Calculated properties

[vdW-DF] Sr3Ga2O6 in I4/mmm: volume per atom = 14.7 Å^3/atom
[DFT (PBEsol)] SnZn2Se4 in I-4, no. 82: volume per atom = 24.8 Å^3/atom
[PBEsol+DMFT] Pt3SnTiSe10 in P3m1, no. 156: max. long-lived d moment (PM state) = 0.104 μ_B, instantaneous d-shell moment (maximum over sites) = 1.453 μ_B, QP mass enhancement = 1.077
[DFT (PBEsol)] CuIr6Ti5 in Immm, no. 71 (remark: without LO-TO splitting): highest-frequency Γ mode without LO–TO splitting = 318 cm-1
[BEEF-vdW] BiVCl6 in R-3, +1% uniaxial strain along [0001]: volume per atom = 26.6 Å^3/atom
[DFT (PBEsol)] Ti2P2O9 in P2_1/c, no. 14, [010] axis strained by +1.6%, remaining dimensions unchanged (remark: doubtful): me* = 4.76 m0
[DD-PBE0] AlSr2BaO4F in I4/mcm, no. 140, (110)-plane biaxial strain: -0.8%: calculated VBM–CBM gap = 7.41 eV
[DFT (PBEsol)] AgAuF6 in P-3, no. 147: volume per atom = 16.7 Å^3/atom